Computed values

S replacing Al at the coincidence heterointerface of IrAl(110) and the Ta-terminated (0001) face of WC-prototype TaN, substituting on the most compressed Al site, one solute atom per 1.14 nm², matched at 9:16 surface cells, rotated by 5.9°, TaN strained by -0.4% and -4.2% / DFT (r2SCAN) (remark: not checked against measurements; an idealized interface, with no sites tried inside the TaN) / energy change on moving the solute from a substitutional site in bulk IrAl to the segregation site -0.16 eV
Zr substituting for Al at the Σ3 (111)[1-10] symmetric tilt grain boundary in CsCl-type IrAl, substituting on the most compressed Al site, one solute atom per 0.62 nm² / DFT (r2SCAN) (remark: not checked against measurements) / energy change on moving the solute from a substitutional site in bulk IrAl to the segregation site -1.31 eV
Cu substituting for Ir at the coincidence interface of IrAl(110) with O-terminated α-quartz SiO2(0001), substituting on the most open Ir site, one solute atom per 1.27 nm², matched at 10:6 surface cells, rotated by 0°, SiO2 strained by 1.4% and -0.6% / DFT (r2SCAN) (remark: not checked against measurements; an idealized interface, with no sites tried inside the SiO2; the partner has distorted; the host has moments that may be an artifact) / energy change on moving the solute from a substitutional site in bulk IrAl to the segregation site -2.13 eV